HSE03 gives matlockite-type gadolinium oxide chloride(100) surface (film 9.7 angstroms in thickness) a maximum spin magnetic moment on a single atom of 6.932 μ_B. r2SCAN predicts that In2MgP2(10-10) surface (P6_3/mmc) (film 13.6 angstroms in thickness) has a density of states N(E) averaged over approximately EF ± 0.2 eV of 0.422 states/eV per atom. WC gives a slab cut parallel to the (11-20) plane of SnIn2SrO6 (thickness ≈ 11 Å, indices referred to the ordered cell, Se substituted for the outermost O) a calculated Eg (direct) of 1.573 eV. PET-OMat-S (machine-learned potential) gives TiMn2S4 (C2/m) an E_f of -0.89 eV per atom. HSE03 predicts that silicon incorporated on the phosphorus sublattice in a sheet of MgPSe3 (7.14% Si-doped) (remark: doubtful) has an electron work function of 6.57 eV. r2SCAN+D3(BJ)-ATM gives a neutral Hf-on-Cu antisite in Hf5CuSb3 (P63/mcm) (36-atom cell) a density of states N(E) averaged over approximately EF ± 0.4 eV of 0.577 states/eV per atom. LDA predicts that Y substituting for Cr in TiCr2 (Fd-3m) (1 in 16) (remark: doubtful: it includes the strain energy of another functional's geometry) has a substitutional energy of 3.55 eV. MACE-MPA-0 (machine-learned potential) predicts that a neutral barium-site vacancy in Ti3SrBa2O9 (Cmm2) (30-atom simulation cell, with respect to the elemental phases) has a ΔEf of 8.09 eV. vdW-DF2 predicts that Ge substituting for Co in CoSn2 (I4/mcm) (1 in 8) has a density of states N(E) averaged over approximately EF ± 0.4 eV of 0.602 states/eV per atom. HISS+SOC predicts that a sheet of UO2F2 (R-3m) (1 layer) has an E_vac − E_VBM of 11.10 eV. PBEsol gives Ag3Sc2Mg2(0001) surface (R-3m) (film 21.3 angstroms in thickness) an electron work function of 3.67 eV. HSE06 gives a neutral iridium-site vacancy in Ni2IrHf5 (Fmmm) (32-atom simulation cell, with respect to the elemental phases) (remark: doubtful: it includes the strain energy of another functional's geometry) a ΔEf of 4.40 eV.